Simulation summary

crystal	symmetry	case	method	remark	result
TiTaAl	P63/mmc	(10-10) surface, 3.9 Å film	EAM (force field)	-	specific surface energy 1.3 J m-2
rhombohedral Sn6CuAg5 intermetallic	No. 148	-	r²SCAN-L	doubtful: it includes the strain energy of another functional's geometry	ΔE_f 0.1 eV atom⁻¹
W3MoS6Te2	P3m1	neutral S vacancy (site 4 of 6), 36-atom cell	PBEsol	-	net spin magnetic moment per cell 0.000 μB; maximum local spin moment 0.000 μB
monoclinic Fe3Co2Pt3Ni4 intermetallic	No. 6	Va_Co (q = 0) (next to 4 Fe, 5 Ni and 3 Pt), 24-atom cell, chemical potentials of the pure elements	HSE06	doubtful: it includes the strain energy of another functional's geometry	formation energy E_f 1.9 eV